crystal & symmetry & system & theory & magnetization M [μB/atom] \\
\hline
MnB4 & Immm & spins 120° spiral & hybrid DFT (HSE06) & 0.00 \\
La2DyAg & I4/mmm & - & hybrid DFT (HSE06) & 1.41 \\
MnCdAl2 & I4/mmm & cell parameters taken from MnGaAl2 & PBEsol+SOC & 0.26 \\
Ti3CrTe6 & R-3 & - & PBEsol+SOC & 0.36 \\